Compound	System	Functional	Remark	Reduction of the lattice thermal conductivity at 300 K [%]	Added thermal resistivity at 300 K [m K/kW]
3C-silicon carbide	Co on the Si site, q = +1, n_def = 1 × 10²⁰ cm⁻³, no scattering by free carriers	PBEsol (partly with r²SCAN force constants) + T-matrix and Boltzmann transport	the same calculation in r2SCAN missed its lab check on dopants that give free carriers; the defect's scattering is probably a little low; may not be converged in the phonon mesh; from a small supercell, whose images affect the defect strongly	48	1.9